HfB2 (P-3m1), neutral B vacancy, 54-atom cell
functional: DFT-PBEsol
average DOS within approximately ±0.4 eV of the Fermi level: 0.129 states/eV per atom

In5 N2 P3 (No. 8), Ru_In defect (site 4 of 5), 1 in 15
functional: DFT-PBEsol
average DOS within approximately ±0.4 eV of the Fermi level: 0.138 states/eV per atom